DFT results

compound	theory	remark	bond dissociation enthalpy, ΔH_298 [kJ mol⁻¹]
gas-phase reaction AlH2 → AlH + H	CCSD(T)//PBE0-D3(BJ)	not checked against measurements	200.2